Calculated properties

Within r²SCAN, BaCa$_{2}$TiO$_{5}$ [Immm] (remark: without LO-TO splitting) is found to have a highest optical phonon frequency at Γ of 624 cm-1.
Within r²SCAN, rhombohedral AgBiSe2 [R-3m] (remark: without LO-TO splitting) is found to have a highest optical phonon frequency at Γ of 156 cm-1.
Within r²SCAN, RbCaRhH$_{6}$ [F$\bar{4}$3m] (remark: without LO-TO splitting) is found to have a highest optical phonon frequency at Γ of 1897 cm-1.
Mg2SnSe4 [Pnma] was studied in r²SCAN (remark: without LO-TO splitting), where its highest optical phonon frequency at Γ equals 303 cm-1.
Within r2SCAN+rVV10, BiCdO$_{2}$I [Cmc2$_{1}$] (remark: without LO-TO splitting) is found to have a highest optical phonon frequency at Γ of 564 cm-1.
Within r²SCAN, LuGeF$_{7}$ [P2$_{1}$2$_{1}$2$_{1}$] (remark: without LO-TO splitting) is found to have a highest optical phonon frequency at Γ of 677 cm-1.
PbGe$_{2}$S$_{4}$ [Ama2] was studied in r2SCAN+rVV10 (remark: without LO-TO splitting), where its highest optical phonon frequency at Γ equals 393 cm-1.
Within r2SCAN+rVV10, Au$_{3}$AsSe$_{3}$ [R3c] (remark: without LO-TO splitting) is found to have a highest optical phonon frequency at Γ of 248 cm-1.